1. Mn<sub>5</sub>Pd<sub>4</sub>Sn<sub>3</sub> (space group #139): r2SCAN meta-GGA volume 16 Å³ per atom
2. HfSbSiSe6 (space group C2/m): r²SCAN+rVV10 calculated band gap 0.4 eV
3. ScMo<sub>2</sub>N<sub>3</sub> (space group #156): r2SCAN meta-GGA density 7.40 g/cm³, energy above competing phases 46 meV/atom, cohesive energy 5.99 eV/atom
4. Lu2NiO5 (space group Cmcm): r²SCAN+U density 8.18 g/cm³, energy above competing phases 164 meV/atom
5. MnFeBO4 (space group Pnma, orthorhombic): r²SCAN+U largest atomic moment 4.15 μB, magnetisation 0.00 T, lead of parallel spins over the best other order -88 meV per magnetic atom
6. Co<sub>3</sub>TiS<sub>5</sub> (space group #12): r²SCAN+rVV10 largest atomic moment 2.06 μB, magnetisation 0.06 T, size of the spin polarisation at Fermi level 22 %, lead of parallel spins over the best other order -46 meV per magnetic atom
7. LuScCr<sub>4</sub>Si<sub>4</sub> (space group #123): r2SCAN meta-GGA shear modulus 64 GPa, Young's modulus 160 GPa
8. Zr<sub>3</sub>MoN<sub>6</sub> (space group #146): r2SCAN meta-GGA energy of formation -1.3 eV per atom
9. MnFe<sub>6</sub>In<sub>3</sub>GaTiO<sub>18</sub> (space group #34): r²SCAN+U gain of a non-collinear order over the lowest collinear one 10.2 meV per magnetic atom, gain of a non-collinear order with the crystal held 8.2 meV per magnetic atom, gain of a non-coplanar order over the lowest flat or collinear one 0.0 meV per magnetic atom, gain of the lowest order found, collinear or not, over the try's own 10.2 meV per magnetic atom, angle between the nearest spins that lie on no one line 119 °, net moment per magnetic atom with spins free to turn 0.51 μB
10. YBiCo2Se5 (space group Pm, monoclinic): r²SCAN+rVV10 net moment 0.0 μB per atom
11. GaV<sub>2</sub>O<sub>5</sub> (space group #15): r²SCAN+U energy of formation -2.3 eV per atom
12. Ba2CaRuSb3 (space group P1): r2SCAN meta-GGA volume 33 Å³ per atom